{"formula": "Zr at the coincidence interface of Cu(111) with two sheets of graphene", "case": "most stable site, one solute atom per 0.66 nm², matched at 12:13 surface cells, rotated by 16.1°, graphene strained by -1.5% and -1.5%", "xc": "r2SCAN+rVV10", "remark": "an idealized interface, with no sites tried inside the graphene", "distance between the zirconium solute and its closest carbon neighbor [angstrom]": 2.65, "distance between the zirconium solute and its closest copper neighbor [angstrom]": 2.70, "net atomic charge of the Zr solute (Bader) [e]": 1.55, "Hirshfeld-partitioned magnetic moment of solute Zr [μ_B]": 0.00, "Voronoi cell volume of the Zr solute [Å^3]": 15.0}